First-principles data

With r2SCAN+D3(BJ)-ATM, we obtain for ScYO₃ (space group No. 155) a formation energy from the elements of -3.85 eV per atom.
With r²SCAN, we obtain for MgSiO₃ (space group No. 72) a longest Si–neighbour distance in the first coordination sphere of 1.632 angstrom.